Compound	Method	Remark	F-H distance (broken bond, in the product) [Å]	F-H Mayer bond order (broken bond, in the product)	Rh-F distance (new bond in the product) [Å]	Rh-F Mayer bond order (new bond in the product)	Rh-H distance (new bond in the product) [Å]	Rh-H Mayer bond order (new bond in the product)
formation of RhH(CH₂CHCH₂)F(CO)₂ from Rh(CH₂CHCH₂)(CO)₂ and HF by gas-phase oxidative addition	ωB97X-D3(BJ)	the path may end in a higher isomer of the product	3.62	0.05	2.07	0.63	1.55	0.85